hybrid DFT (HSE06) gives a (010) film of TiVO4 (about 8 Å thick ({100} on the underlying tetragonal axes), with S for the outermost O) a magnetization M of 0.17 μ_B/atom.
r²SCAN+SOC gives the (100) surface of yttrium manganese iron silicide (YMnFeSi2) (space group I-4m2) (3.8 Å film) a magnetization M of 1.09 μ_B/atom.
r²SCAN+D3(BJ)-ATM gives the (11-20) surface of sodium tantalum vanadium selenide (Na2TaVSe4) (space group P-6m2) (8.6 Å film) a magnetization M of 0.25 μ_B/atom.
HSE06+D3(BJ) predicts that niobium vanadium sulfide (Nb2VS6) (space group Cm) has a magnetization M of 0.33 μ_B/atom.